First-principles data

Ti₂NbWO₈ (P2/m) / r2SCAN+U / density 6.28 g/cm³